formula & symmetry & case & experimental value & method & remark & work function [eV] \\
\hline
CaCo$_2$As$_2$ & #139 & (1 0 1) surface, 11.2 Å slab & - & DFT-r2SCAN & doubtful & 4.49 \\
C11b Hf$_2$Cu & - & (1 0 0) surface, 7.8 Å slab & - & DFT-r2SCAN & - & 3.42 \\
LiFeP & #129 & (1 0 0) surface, 3.7 Å slab & - & WC & - & 4.04 \\
HfVO4 & - & (010) film, about 13 Å thick ({110} on the underlying tetragonal axes), with S for the outermost O & - & DFT (LDA) & - & 5.54 \\
ZrTa2C3 & P-3m1 & (11-20) surface, 9.6 Å film & - & DFT (LDA) & - & 4.00 \\
V$_2$TaMoC$_4$ & #12 & (0 1 0) surface, 7.5 Å slab & - & DFT-PBEsol & - & 4.48 \\
Z-phase NbCrN & - & (1 0 0) surface, 7.5 Å slab & - & DFT (LDA) & doubtful: the cells may be in different spin or electronic states, so their differences needn't come from the stated change & 4.24 \\
CsCl-type HfRu & - & (1 1 0) surface, 13.6 Å slab & - & DFT-PBE & - & 4.27 \\
HfZr$_3$ & #194 & (0001) surface, 10.2 Å slab & - & revPBE & - & 4.14 \\
InBi & #129 & (0 0 1) surface, 15.0 Å slab & - & DFT (LDA) & - & 4.60 \\
Ni & - & thin (0001)-oriented layer, around 10 angstroms thick, outermost nickel swapped out for cobalt & - & DFT-PBEsol & - & 5.25 \\
delta′-NbN & P63/mmc & (10-10) surface, 7.7 Å film & NbN (phase not stated): work function = 3.92 eV & rVV10 & - & 3.94 \\
delta1-MoN & - & (11-20) surface, 10.0 Å slab & MoN (phase not stated): work function = 5.33 eV (capacitor top electrode material) & DFT-PBEsol & - & 4.36 \\
TiMoN & #119 & (1 0 0) surface, 6.4 Å slab & - & DFT-PBE & - & 3.85 \\
InGaO$_2$ & #156 & nanosheet, 4 layers thick & - & DFT (LDA) & doubtful & 4.74 \\
ThB12 & Fm-3m & (001) surface, 3.8 Å film & - & r2SCAN+SOC & - & 4.98 \\